| Formula | Space group | Method | Result |
|---|---|---|---|
| MnNa<sub>2</sub>Ge<sub>2</sub>Se<sub>6</sub> | #140 | r²SCAN+rVV10 shifted to the HSE06 gap | long-wavelength limit of the optical refractive index n<sub>∞</sub> 2.44; electronic contribution to the dielectric constant 5.94; optical constant n at 589 nm 2.67; long-wavelength birefringence 0.282; birefringence at 589 nm 0.345; photon energy at which the direct absorption coefficient reaches 1 μm⁻¹ 2.50 eV |
| HfNi4Al | F-43m | r2SCAN | calculated fundamental gap including spin–orbit effects 0.00 eV |